* Au2GeSe3 in Cmc21, +0.75% biaxial strain in the (100) plane: rev-vdW-DF2 mh* (harmonic average over directions) 0.900 mₑ, strain energy Es 0.318 meV atom⁻¹, mean biaxial stress (tension positive) 0.294 GPa